crystal  symmetry  system  theory  remark  result
Ca3Ag2Al9  C2/m, #12  tin substituting for aluminum (Sn_Al) (8-fold site), substitution level 1/18  LDA  -  electronic density of states near the Fermi level (within about 0.4 eV) 0.311 states/eV per atom
La3ScH4I8  Imm2  -  HSE06+D3  -  excess enthalpy over a mechanical mixture of P63/mmc LaHI2 and P63/mmc ScHI2 24.58 meV atom⁻¹
MgCe2Cu2  P4/mbm, #127  -  PBEsol  -  calculated VBM–CBM gap 0.00 eV
BaSi2  P6/mmm, #191  -  r2SCAN  -  electronic density of states near the Fermi level (within about 0.4 eV) 0.526 states/eV per atom
SrCu2Se2  P-3m1, #164  (11-20) surface plane, 6.2 Å slab  HSE06  -  average nearest-neighbour interatomic distance 2.545 Å; slab thickness d between the centres of the outermost atoms 4.337 Å; minimum interatomic distance 2.396 Å
WMo2VS8  P3m1, #156  arsenic substituting for sulfur (As_S) (site 4 of 8), substitution level 1/24  PBEsol+DMFT  -  maximum long-time d-shell magnetic moment in the paramagnetic phase 0.499 μ_B; largest instantaneous d-electron local moment 1.831 μ_B
MnBiSe2I  C2/m, #12  antimony substituting for bismuth (Sb_Bi), substitution level 1/6  PBEsol+DMFT  not the ground state  maximum long-time d-shell magnetic moment in the paramagnetic phase 4.842 μ_B; largest instantaneous d-electron local moment 4.858 μ_B
BeZnSe2  Pmc21, #26  -  PBEsol  -  calculated VBM–CBM gap 2.33 eV
V4N2PAs  P-6m2  -  optB88-vdW  -  calculated VBM–CBM gap 0.00 eV
Sc2RuGeSi  C2/m, #12  (010) surface plane, 6.1 Å slab  HISS  doubtful: it includes the strain energy of another functional's geometry  surface energy 2.22 J/m^2
Cd2HgZnTe4  Pm  neutral Hg vacancy, 32-atom cell  r2SCAN  -  average outward relaxation of the first-neighbor shell around the defect -0.235 Å; largest displacement of a host atom 0.282 Å
Ag6Mo2O7F3Cl  P3m1, #156  sulfur substituting for oxygen (S_O) (site 2 of 3), substitution level 1/14  LDA  -  calculated largest Eg near the Fermi energy 1.193 eV; calculated E_gap (HOMO-LUMO) 1.193 eV
Ba2CaAg2S4  C2/m, #12  (010) surface plane, 4.0 Å slab  PBEsol  -  surface energy 0.51 J/m^2
MgHgTe2  Pmn21, #31  cadmium substituting for mercury (Cd_Hg), substitution level 1/8  HSE06  -  calculated largest Eg near the Fermi energy 1.481 eV; calculated E_gap (HOMO-LUMO) 1.481 eV
In2MnNiO6  P21/c, #14  (010) surface plane, 10.6 Å slab  r2SCAN+rVV10  -  E_vac − E_CBM 4.96 eV
Nb2IrSi2  C2/m  neutral Ir vacancy, 30-atom cell, from the pure elements  PBEsol  -  formation energy 1.56 eV
ScInO3  R3, #146  tin substituting for indium (Sn_In) (site 1 of 2), substitution level 1/8  PET-OMat-S (machine-learned potential)  -  substitution energy E_sub 0.23 eV
PdNiSb4  P21/c, #14  -  MACE-MPA-0 (machine-learned potential)  -  G_VRH 31.12 GPa; Hill Young's modulus EH 82.96 GPa; Hill-averaged Poisson ratio 0.333; polycrystalline longitudinal elastic wave velocity vl 3.904 km/s; S-wave velocity of the polycrystalline material 1.954 km/s; Debye temperature ΘD from the average sound velocity 232.4 K
PtCu2Al2  P3m1, #156  (11-20) surface plane, 4.1 Å slab  PBEsol  doubtful  electronic density of states near the Fermi level (within about 0.2 eV) 0.581 states/eV per atom
Ca3Ga4Al2  C2/m, #12  (010) surface plane, 8.8 Å slab  PBEsol+D3(BJ)  -  WF 3.83 eV
Cu2ZrS3  -  atomically thin sheet  HSE06  -  E_vac − E_CBM 4.44 eV
ZnInGa  P4/nmm, #129  -  HSE06  -  calculated VBM–CBM gap 0.00 eV
Pd5BiSe  P4/mmm, #123  lead substituting for bismuth (Pb_Bi), substitution level 1/4  HSE06  doubtful: it includes the strain energy of another functional's geometry  substitution energy E_sub -0.17 eV
SrAgAl6  P4/mmm, #123  copper substituting for silver (Cu_Ag), substitution level 1/4  PBEsol  -  substitution energy E_sub -0.32 eV